Calculated properties

hexagonal ZrO [P-62m], (10-11) surface, 10.4 Å film; r2SCAN; γ_surf 1.68 J/m^2
Ba1 S1 Se1 Te1 [No. 25]; r2SCAN-L; DOS near EF (about ±0.4 eV) 0.210 states/eV per atom
MgGa2Te4 [I-42m], (101) surface, 5.4 Å film; HSE06; CBM depth below vacuum 3.92 eV
As2 Cd1 [No. 98], substitutional Ru on the Cd site, sublattice concentration 1/8; r2SCAN; total spin moment ms of the cell 2 μ_B; largest on-site spin moment 1.346 μ_B
Co1 Si1 Ti1 [No. 189]; r2SCAN+SOC (remark: doubtful: the average over energy may be far from the value at the Fermi level itself, and can even change the other way); DOS near EF (about ±0.4 eV) 0.626 states/eV per atom
(10-10)-oriented Co3 Sc2 Si1 surface [No. 194], t_film = 12.9 Å; PBEsol; DOS near EF (about ±0.2 eV) 1.006 states/eV per atom
(010)-oriented Al1 Pd2 Sr1 surface [No. 59], t_film = 13.8 Å; HSE06; WF 3.51 eV
Cu1 Hf5 Pb3 [No. 193], substitutional Sb on the Pb site, sublattice concentration 1/12; PBEsol; DOS near EF (about ±0.4 eV) 0.700 states/eV per atom
K2PdO2 [Cmc21], neutral O vacancy (7-fold site), 30-atom cell; PBEsol; theoretical widest DOS gap near the Fermi level EF 1.135 eV; theoretical highest occupied to lowest unoccupied eigenvalue gap 1.135 eV
Mo4 V5 [No. 139], neutral interstitial N, 27-atom supercell, Mo-rich conditions; OFR2 (remark: doubtful: it includes the strain energy of another functional's geometry); energy of formation -2.51 eV
Cu2 Mg4 Zn1 [No. 166]; PET-OMAD-S (machine-learned potential); Voigt–Reuss–Hill shear modulus 20.88 GPa; E_Hill 55.57 GPa; stiffness matrix element C11 94.11 GPa; stiffness matrix element C12 54.07 GPa; stiffness matrix element C13 25.19 GPa; stiffness matrix element C33 98.42 GPa
(110)-oriented Mo4 Ta4 W3 surface [No. 12], t_film = 8.9 Å; r2SCAN; γ_surf 3.20 J/m^2